Simulation summary

Q: What does r2SCAN meta-GGA give for AgCu2Al3 [P2/m, #10] (shear strain of +1.5% between the [100] and [010] directions)?
A: The near-Fermi-level density of states (DOS, window half-width ≈ 0.2 eV) is 0.292 states/eV per atom, the elastic strain energy is 0.365 meV per atom and the shearing stress (τ) is 0.538 GPa.

Q: What does DFT (PBEsol) give for Pd2SnSi [Pmn2_1, #31]?
A: The near-Fermi-level density of states (DOS, window half-width ≈ 0.2 eV) is 0.240 states/eV per atom.

Task: estimate the DFT (PBE) result for La2CdGe [Amm2, #38] (lattice fixed to that of La2CdPb).
Answer: near-Fermi-level density of states (DOS, window half-width ≈ 0.2 eV) 1.321 states/eV per atom and avg. Fermi velocity vF 1.773 10⁵ m/s

Task: estimate the DFT (PBEsol) result for Ti2InC MAX phase (-0.75% isotropic strain within the (11-20) plane).
Answer: near-Fermi-level density of states (DOS, window half-width ≈ 0.2 eV) 0.306 states/eV per atom, elastic strain energy 1.746 meV per atom and mean in-plane normal stress in the tension-positive convention -2.430 GPa

Task: estimate the DFT (PBE) result for TaNb4N5 [R-3m, #166] (under an applied pressure of 6 GPa) (remark: doubtful).
Answer: near-Fermi-level density of states (DOS, window half-width ≈ 0.2 eV) 0.416 states/eV per atom

Q: What does DFT (PBE) give for IrV3O6 [R3m, #160] (-3% isotropic strain within the (0001) plane)?
A: The near-Fermi-level density of states (DOS, window half-width ≈ 0.2 eV) is 0.572 states/eV per atom, the elastic strain energy is 18.03 meV per atom and the mean in-plane normal stress in the tension-positive convention is -4.205 GPa.

Task: estimate the DFT (PBEsol) result for Ti2MoCu3 [P3m1].
Answer: near-Fermi-level density of states (DOS, window half-width ≈ 0.2 eV) 0.942 states/eV per atom

Task: estimate the rev-vdW-DF2 result for NiCu2Al [Cmmm] (-1.5% biaxial strain in the (010) plane).
Answer: near-Fermi-level density of states (DOS, window half-width ≈ 0.2 eV) 0.497 states/eV per atom and avg. Fermi velocity vF 4.856 10⁵ m/s

Task: estimate the r2SCAN meta-GGA result for Ga2Al2N3As [Cm, #8].
Answer: near-Fermi-level density of states (DOS, window half-width ≈ 0.2 eV) 0.088 states/eV per atom

Task: estimate the DFT (PBE) result for SiSeI2 [C2/m] (on the lattice of SiSeBr2).
Answer: near-Fermi-level density of states (DOS, window half-width ≈ 0.2 eV) 0.245 states/eV per atom

Q: What does DFT (PBE) give for MoFe2Al [Fm-3m, #225] (remark: not the ground state)?
A: The near-Fermi-level density of states (DOS, window half-width ≈ 0.2 eV) is 0.915 states/eV per atom, the avg. Fermi velocity vF is 1.803 10⁵ m/s, the spin polarization P close to the Fermi level is 84.63 %, the VRH shear modulus G is 59.87 GPa, the Hill Young's modulus EH is 165.0 GPa and the second-order elastic constant C11 is 253.2 GPa.

Task: estimate the SCAN result for Hf4Sn2CN [P-3m1, #164].
Answer: near-Fermi-level density of states (DOS, window half-width ≈ 0.2 eV) 0.327 states/eV per atom